Ga3AlN3Sb in Cm (+1.2% biaxial strain parallel to (001)) was studied in PET-OMat-S (machine-learned potential) (remark: without LO-TO splitting), where its highest-frequency Γ mode without LO–TO splitting equals 569 cm-1.

CaSiP2O8 in C2/m was studied in PBEsol, where its Debye temperature derived from elastic moduli equals 687.1 K.

Sr2PdPtP2 in Pc was studied in r2SCAN, where its average distance from the P site to its 3 nearest neighbors equals 2.424 Å.

Within PBEsol, NaCd2InBr6 in R3 is found to have a bulk modulus K of 28 GPa.

Within r2SCAN+D3(BJ), InGaTe5 in Cmc21 is found to have a hole effective mass (harmonic mean over directions) of 0.376 m_0, a maximum zone-centre vibrational frequency of the computational cell of 234.7 cm-1 and a mixing enthalpy with respect to Cc In2Te5 and Cc Ga2Te5 of 7.984 meV per atom.

PbSi2Ge2 in Cm was studied in PBEsol, where its heat of formation equals 0.20 eV/atom.

RuAl5 in Pmmm was studied in r2SCAN+SOC, where its cell volume per atom equals 14.9 A^3/atom.

KSrHgAs in F-43m was studied in PET-MAD-S 1.6 (machine-learned potential), where its lowest ω_opt(Γ) (< 0 if imaginary) equals 54.15 cm-1.

Within PET-OMAD-S (machine-learned potential), half-Heusler ZrPdSn is found to have a heat of formation of -0.83 eV/atom.

Within HSE06, WSeTe in P-3m1 is found to have an electronic density of states near the Fermi level (within about 0.2 eV) of 0.276 states/eV per atom.

Within PBEsol, LaLuS2 in P4/mmm is found to have a lowest ω_opt(Γ) (< 0 if imaginary) of 78.22 cm-1, a ρ_ab (phonon-limited, 300 K) of 24.55 μΩ·cm, a c-axis ρ_e-ph at 300 K of 22.45 μΩ·cm, an e-ph coupling constant of 0.685 and an electronic MFP λ_e (T = 300 K) of 4.697 nm.

Ti6Al2C in P-62m was studied in PBEsol (remark: without LO-TO splitting), where its highest-frequency Γ mode without LO–TO splitting equals 574 cm-1.

Mg2PbSiP4 in I-4 (on the lattice of Mg2PbSiAs4) was studied in PBEsol (remark: without LO-TO splitting), where its highest-frequency Γ mode without LO–TO splitting equals 400 cm-1.

ScRhNiGa in F-43m was studied in r2SCAN, where its electronic density of states near the Fermi level (within about 0.2 eV) equals 0.730 states/eV per atom, its average v_F equals 3.919 10⁵ m/s, its isotropically averaged Drude plasma energy equals 5.280 eV and its orientationally averaged ρλ figure of merit equals 8.877 10⁻¹⁶ Ω m².

Within BEEF-vdW, MgHfAs2 in R-3m is found to have a cell volume per atom of 20.9 A^3/atom.

Within PBEsol, antifluorite dicalcium silicide is found to have a cell volume per atom of 29.7 A^3/atom.